Simulation summary

| crystal | system | theory | remark | result |
|---|---|---|---|---|
| Mg substituting for Al paired with O substituting for N at the 180° domain wall on (101̄0) in wurtzite AlN | the zigzag inversion boundary IDB*, charge 0, defect at (0.333, 0.667, 0) and (0.333, 0.667, -0.5) of the non-polar parent's cell, one defect per 93 Å² of wall, wall moving held flat | PBEsol on r2SCAN+rVV10 geometries | not checked against measurements | barrier for the wall to step through the defect (easier direction) 2.817 eV; barrier for the wall to step through the defect (harder direction) 2.963 eV; highest overall climb for the wall to pass the defect (easier direction) 3.023 eV; highest overall climb for the wall to pass the defect (harder direction) 3.430 eV; barrier for the same area of wall without the defect 2.868 eV |
| Y in place of Hf paired with a vacancy of O at the 180° domain wall on (010) in polar orthorhombic (Pca21) Hf0.5Zr0.5O2 | with the tetragonal pattern reversed and the polar layers in register, which is locally Pbca, cations ordered in planes that alternate along c, charge +1, defect at (0, 0, 0) and (0.25, -0.25, 0.25) of the non-polar parent's cell, 3-fold O site, one defect per 53 Å² of wall, wall moving with oxygen crossing the cation plane | r2SCAN on r2SCAN+rVV10 geometries | not checked against measurements; uncorrected for its images' field, which can attract the wall | barrier for the wall to step through the defect (easier direction) 0.928 eV; barrier for the wall to step through the defect (harder direction) 1.036 eV; highest overall climb for the wall to pass the defect (easier direction) 1.001 eV; highest overall climb for the wall to pass the defect (harder direction) 1.036 eV |
| vacancy of O at the 180° domain wall on (11-20) in R3c LiNbO3 | the Y wall, charge +2, defect at (0.875, 0.25, 0.625) of the non-polar parent's rhombohedral cell, one defect per 82 Å² of wall | LDA on r2SCAN+rVV10 geometries | not checked against measurements; uncorrected for its images' field, which can attract the wall | barrier for the wall to step through the defect (easier direction) 0.024 eV; barrier for the wall to step through the defect (harder direction) 0.045 eV; highest overall climb for the wall to pass the defect (easier direction) 0.238 eV; highest overall climb for the wall to pass the defect (harder direction) 0.331 eV |
| substitutional C_O defect at the (010) 180° domain wall of Pca2_1 Hf₀.₅Zr₀.₅O₂ | with the tetragonal pattern reversed and the polar layers in register, which is locally Pbca, cations ordered in planes that alternate along c, charge -2, defect at (0.25, 0.75, 0.25) of the non-polar parent's cell, 3-fold O site, one defect per 53 Å² of wall, wall moving with oxygen crossing the cation plane | LDA on r2SCAN+rVV10 geometries | not checked against measurements; uncorrected for its images' field, which can attract the wall | barrier for the wall to step through the defect (easier direction) 0.687 eV; barrier for the wall to step through the defect (harder direction) 0.712 eV; highest overall climb for the wall to pass the defect (easier direction) 0.859 eV; highest overall climb for the wall to pass the defect (harder direction) 0.865 eV |
| O-site vacancy at the (010)-plane 180° domain wall in Pca2₁ orthorhombic ZrO₂ | with the tetragonal pattern reversed and the polar layers in register, which is locally Pbca, charge +2, defect at (0.25, 0.25, 0.25) of the non-polar parent's cell, 4-fold O site, one defect per 54 Å² of wall, wall moving with oxygen crossing the cation plane | r2SCAN on r2SCAN+rVV10 geometries | not checked against measurements; uncorrected for its images' field, which can attract the wall | barrier for the wall to step through the defect (easier direction) 1.139 eV; barrier for the wall to step through the defect (harder direction) 1.212 eV; highest overall climb for the wall to pass the defect (easier direction) 1.293 eV; highest overall climb for the wall to pass the defect (harder direction) 1.293 eV |
| proton bound to O at the 180° domain wall on (11-20) in R3c LiTaO3 | the Y wall, charge +1, defect at (0.25, 0.625, 0.875) of the non-polar parent's rhombohedral cell, one defect per 81 Å² of wall | PBEsol on r2SCAN+rVV10 geometries | not checked against measurements; uncorrected for its images' field, which can attract the wall | barrier for the wall to step through the defect (easier direction) 0.044 eV; barrier for the wall to step through the defect (harder direction) 0.056 eV; highest overall climb for the wall to pass the defect (easier direction) 0.663 eV; highest overall climb for the wall to pass the defect (harder direction) 0.681 eV |
| La in place of Zr at the 180° domain wall on (010) in polar orthorhombic (Pca21) ZrO2 | with the tetragonal pattern kept and the polar layers in register, charge -1, defect at (0, 0, 0) of the non-polar parent's cell, one defect per 54 Å² of wall, wall moving with oxygen staying in its cation tetrahedron | LDA on r2SCAN+rVV10 geometries | not checked against measurements; the wall slides freely from some places; uncorrected for its images' field, which can attract the wall | barrier for the wall to step through the defect (easier direction) 0.230 eV; barrier for the wall to step through the defect (harder direction) 0.283 eV; highest overall climb for the wall to pass the defect (easier direction) 0.453 eV; highest overall climb for the wall to pass the defect (harder direction) 0.454 eV |
| wurtzite GaN with Sc replacing Ga at the 180° domain wall on (101̄0) | the zigzag inversion boundary IDB*, charge 0, one defect per 99 Å² of wall, wall moving held flat | LDA on r2SCAN+rVV10 geometries | not checked against measurements | barrier for the wall to step through the defect (easier direction) 3.233 eV; barrier for the wall to step through the defect (harder direction) 3.380 eV; highest overall climb for the wall to pass the defect (easier direction) 3.597 eV; highest overall climb for the wall to pass the defect (harder direction) 3.609 eV; barrier for the same area of wall without the defect 3.459 eV |